{"compound": "2H-AlN", "system": "zinc–magnesium defect pair (Zn_Al–Mg_Al), charge +1, spin 3/2, about C1 symmetry, nucleus: Al with 4 N at 1.87 to 1.91 Å, 1.91 Å from the atom with the most spin", "method": "PBEsol on HSE06 geometries", "remark": "the ground state is unsure; the isotropic part lacks core polarization", "²⁷Al isotropic hyperfine coupling constant [MHz]": -3.92, "b(²⁷Al) = (A_∥ − A_iso)/2 [MHz]": 0.32}
{"compound": "corundum (Al₂O₃)", "system": "hafnium–gallium defect pair (Hf_Al–Ga_Al), charge 0, spin 1/2, about C3 symmetry, nucleus: Al with 6 O at 1.84 to 1.99 Å, 3.37 Å from the atom with the most spin, mean of 3 alike", "method": "HSE06", "remark": "this charge is never the stable one; the isotropic part lacks core polarization", "²⁷Al isotropic hyperfine coupling constant [MHz]": 4.11, "b(²⁷Al) = (A_∥ − A_iso)/2 [MHz]": 0.45}